Calculated properties

1. La2ScFeO6 (P4/mmm), at 6 GPa: PET-OMat-S (machine-learned potential) volume 12.1 Å³/atom